diamond cubic Si (Fd-3m), Sb on Si's site next to interstitial N, net spin 0 μB at charge +2 and 1 μB at charge +1 / r2SCAN (remark: one charge would lose its carrier to a band) / offset ΔQ of the potential energy curve minima for charge states +2 and +1 1.70 amu^½ Å / largest single-atom relaxation between charge states +2 and +1 0.28 Å
GaN, Ir_i center, net spin 1 μB at charge +2 and 0 μB at charge +1 / HSE06 (remark: one charge is never the lowest (negative U)) / offset ΔQ of the potential energy curve minima for charge states +2 and +1 1.57 amu^½ Å / largest single-atom relaxation between charge states +2 and +1 0.12 Å
β-Si3N4 (P63/m, hexagonal), N_Si center, net spin 0 μB at charge -3 and 1 μB at charge -4, in a metastable form at charge -3 / HISS (remark: one charge is never the lowest (negative U); the same atoms are lower as another defect; an unsure charge correction) / offset ΔQ of the potential energy curve minima for charge states -3 and -4 4.09 amu^½ Å / largest single-atom relaxation between charge states -3 and -4 0.70 Å
monoclinic HfO2 (P21/c, monoclinic), F_O-V_O pair, on the O site with 4 Hf neighbours at a mean 2.20 Å and the O site with 3 Hf neighbours at a mean 2.08 Å, net spin 0 μB at charge -1 and 1 μB at charge -2 / DD-r2SCAN / offset ΔQ of the potential energy curve minima for charge states -1 and -2 2.67 amu^½ Å / largest single-atom relaxation between charge states -1 and -2 0.16 Å
α-quartz SiO2 (P3221, trigonal), Si_i center, net spin 0 μB at charge +2 and 1 μB at charge +1, in a metastable form at charge +2 / HISS / offset ΔQ of the potential energy curve minima for charge states +2 and +1 8.25 amu^½ Å / largest single-atom relaxation between charge states +2 and +1 0.81 Å
4H-SiC (P63mc, hexagonal), Cl_C-V_C pair, on the hexagonal site of C and the hexagonal site of C, net spin 0 μB at charge +1 and 1 μB at charge 0 / DD-r2SCAN / offset ΔQ of the potential energy curve minima for charge states +1 and 0 1.52 amu^½ Å / largest single-atom relaxation between charge states +1 and 0 0.26 Å
sinoite (Si2N2O), V_Si center, net spin 0 μB at charge -2 and 1 μB at charge -3, in a metastable form at charge -3 / DD-r2SCAN / offset ΔQ of the potential energy curve minima for charge states -2 and -3 4.35 amu^½ Å / largest single-atom relaxation between charge states -2 and -3 0.86 Å
diamond-cubic Ge (Fd-3m), C on Ge's site next to interstitial H, net spin 1 μB at charge 0 and 0 μB at charge -1, in a metastable form at charge 0 / r2SCAN (remark: it has rearranged away from the named sites; one charge would lose its carrier to a band; depends on the cell's size) / offset ΔQ of the potential energy curve minima for charge states 0 and -1 3.17 amu^½ Å / largest single-atom relaxation between charge states 0 and -1 0.29 Å